Calculations on rhombohedral PbSiPAs (space group R3m) with rev-vdW-DF2 yield a cell length a of 3.435 Å, a cell parameter along the c axis of 27.56 Å, a density ρ of 6.036 g/cm^3 and an average nearest-neighbour interatomic distance of 2.444 Å. With DFT-PBEsol, we obtain for rhombohedral MnCoPt$_4$Al$_2$ (space group R$\bar{3}$m) (pressure: 10 GPa) a density of states within about 0.2 eV of the Fermi energy of 0.862 states/eV per atom, a spin polarisation in the vicinity of the Fermi level of -52.37 % and a maximum spin magnetic moment on a single atom of 3.602 μ_B.